Computed values

Formula	Space group	Functional	Length of lattice vector a [Å]	Lattice parameter c [Å]	Density [g/cc]	Average nearest-neighbor distance [Å]	Mean Se–neighbor distance (3 nearest neighbors) [Å]
trigonal Nb2SSeSi	P3m1	r2SCAN+D3(BJ)	3.541	8.981	5.531	2.530	2.638